Calculated properties

N6TiZr5 (space group C2/m); GGA-PBEsol; total magnetic moment per atom 0.00 μ_B/atom
RbSr2Nb3O10 (space group P4/mbm); r²SCAN; incompressibility 95 GPa
cubic GeSe; r²SCAN; total magnetic moment per atom 0.00 μ_B/atom
SrTe2 (space group I4/mcm); HSE; calculated smallest valence-to-conduction band separation at the same k-point 2.07 eV
Ir3Si (space group I4/mcm), (112) surface; r²SCAN; E_surf 2.73 J/m^2
BaS2Sn (space group P2_1/c); r2SCAN+rVV10; elastic shear modulus 17 GPa; E 44 GPa
Na2HgSnS4 (space group I-4); r2SCAN+rVV10 (remark: with most of the surface rearranged); relative area of the {001} form in the equilibrium morphology 6.6 %
Bi3InSe6 (10-17) surface (space group R3m); r2SCAN+rVV10; E_surf 0.48 J/m^2
Ba2NdV3O11 (space group P21/c); HSE; calculated density 4.70 g/cm³; energy above the lowest-energy combination of other phases 11 meV per atom
N4YZr3 (space group Pm-3m); r²SCAN; E_surf for the lowest-energy termination of the most easily formed face 1.22 J/m^2; WF of the most easily formed facet in its most stable termination 1.60 eV
Ag3BiTe4 (401) surface (space group C2/m); r2SCAN+rVV10 (remark: perhaps lowered by a distortion); E_surf 0.38 J/m^2
C32Hf24Mo8O (space group P1), no spin; r²SCAN; calculated density 11.68 g/cm³; E_coh 7.65 eV per atom; Fermi-level density of states 0.239 per eV per atom
Ge12OSb14Te32 (space group P1), no spin; r2SCAN+rVV10; formation energy per atom -0.06 eV per atom
L21 AlCu2Hf (110) surface; r²SCAN; F adsorption energy (r2SCAN) -2.333 eV
Cd3MgTe4 (space group P-43m); HSE; calculated E_g 2.00 eV
CoMgO8P2Sr (space group P-1); r2SCAN+U; formation energy per atom -2.74 eV per atom